Simulation summary

Compound, Symmetry, System, Functional, Remark, Result
Na4MoWO8, No. 216, -, PBEsol, -, hole mass (harmonic mean over directions) 5.062 m_e; shear modulus (Hill average) 30.85 GPa; Young's modulus (Hill average) 78.18 GPa; highest zone-centre vibration of the computed cell 922.6 cm⁻¹; energy of mixing from Na2MoO4 and Na2WO4 in the Fd-3m structure -0.048 meV/atom; Poisson's ratio (Hill average) 0.267
BaSrZr2O6, No. 225, -, PBEsol, doubtful, hole mass (harmonic mean over directions) 1.218 m_e
InGaAl2O6, Cm, -, revPBE, doubtful, hole mass (harmonic mean over directions) 3.572 m_e
CsKF2, P4/mmm, -, PBEsol+D3(BJ), doubtful, hole mass (harmonic mean over directions) 1.524 m_e
Al6PAs5, No. 6, -, mBJ, -, hole mass (harmonic mean over directions) 0.328 m_e
AlGa2B3N6, No. 8, -, mBJ, -, hole mass (harmonic mean over directions) 0.707 m_e
α-germanium(II) selenide, -, -, rev-vdW-DF2, doubtful, hole mass (harmonic mean over directions) 0.333 m_e
Al7InP2As2Sb4, Cm, -, PBEsol, -, hole mass (harmonic mean over directions) 0.252 m_e; energy of mixing from In4PAsSb2 and Al4PAsSb2 in the Pm structure 9.307 meV/atom
Sr2HfTiO6, No. 87, -, PBE, doubtful, hole mass (harmonic mean over directions) 2.055 m_e
Ga2AlAsNP, No. 20, -, SCAN, -, hole mass (harmonic mean over directions) 0.674 m_e
ordered W0.5Mo0.5Se2, No. 59, "two-dimensional structure, number of layers: 1", PBE+D3(BJ), -, hole mass (harmonic mean over directions) 0.540 m_e
CsK3Ag4O4, No. 44, -, LDA, doubtful, hole mass (harmonic mean over directions) 2.127 m_e
W2MoS4Se2, No. 8, -, rev-vdW-DF2, -, hole mass (harmonic mean over directions) 0.796 m_e
zinc aluminate, No. 63, -, PBEsol, -, hole mass (harmonic mean over directions) 1.415 m_e
Cs2PdHgICl5, I4mm, -, PBE, -, hole mass (harmonic mean over directions) 0.641 m_e; highest zone-centre vibration of the computed cell 294.0 cm⁻¹
WMoS3Se, No. 6, "two-dimensional structure, 3-layer-thick film", optB86b-vdW, -, hole mass (harmonic mean over directions) 0.992 m_e
Sc4Al3GaO12, R3, -, PBEsol, doubtful, hole mass (harmonic mean over directions) 1.892 m_e
ordered W0.5Mo0.5Te2, No. 8, -, optB88-vdW, -, hole mass (harmonic mean over directions) 1.196 m_e
InAlO3, No. 12, -, PBE+D3(BJ), doubtful, hole mass (harmonic mean over directions) 5.958 m_e
hafnium trisulphide, No. 11, "two-dimensional structure, 2-layer-thick film", LDA, -, hole mass (harmonic mean over directions) 0.458 m_e
matlockite-type BaFCl, P4/nmm, -, r2SCAN, doubtful, hole mass (harmonic mean over directions) 1.622 m_e
LuScTaNbO8, No. 3, -, PBE, doubtful, hole mass (harmonic mean over directions) 2.197 m_e
K2Al2ZrO6, No. 166, -, PBE, doubtful, hole mass (harmonic mean over directions) 1.788 m_e
Al3GaSb2As2, No. 35, -, revPBE, -, hole mass (harmonic mean over directions) 0.126 m_e; energy of mixing from Al3GaSb4 and Al3GaAs4 in the P-43m structure 31.64 meV/atom
CdSnPbCl6, P312, -, PBEsol, doubtful, hole mass (harmonic mean over directions) 0.864 m_e
Al6AsPN4, No. 8, -, BLYP, -, hole mass (harmonic mean over directions) 1.043 m_e
Al3InB2N6, No. 1, -, PBEsol, -, hole mass (harmonic mean over directions) 0.925 m_e; shear modulus (Hill average) 139.2 GPa; Young's modulus (Hill average) 348.1 GPa; highest zone-centre vibration of the computed cell 920.5 cm⁻¹; energy of mixing from AlInN2 and AlBN2 in the Cm structure 46.62 meV/atom; Poisson's ratio (Hill average) 0.250
ordered Na1.25Li0.75O, No. 215, -, AM05, doubtful, hole mass (harmonic mean over directions) 1.579 m_e
ordered CsBr0.5Cl0.5, No. 123, -, r2SCAN, -, hole mass (harmonic mean over directions) 1.172 m_e; highest zone-centre vibration of the computed cell 99.91 cm⁻¹; energy of mixing from CsCl and CsBr in the Pm-3m structure 8.251 meV/atom
ScGaAl6N8, No. 216, -, AM05, doubtful, hole mass (harmonic mean over directions) 3.040 m_e
Hf4Sn2SiGeO16, No. 115, -, r2SCAN, -, hole mass (harmonic mean over directions) 1.515 m_e
Zn5SSe2Te2, No. 160, -, AM05, -, hole mass (harmonic mean over directions) 0.258 m_e